DFT results

1. wolframite-type zinc tungstate: DFT (r2SCAN) temperature derivative of the conduction band minimum energy at 300 K without thermal expansion -0.14 meV/K, CBM ZPR (fixed lattice) -172 meV, electron–phonon renormalisation of the conduction band minimum at 300 K with fixed lattice parameters -194 meV
2. SrZnO₂ (strontium zinc oxide) (space group Pnma, no. 62): DFT (r2SCAN) temperature derivative of the conduction band minimum energy at 300 K without thermal expansion -0.27 meV/K, CBM ZPR (fixed lattice) -133 meV, electron–phonon renormalisation of the conduction band minimum at 300 K with fixed lattice parameters -175 meV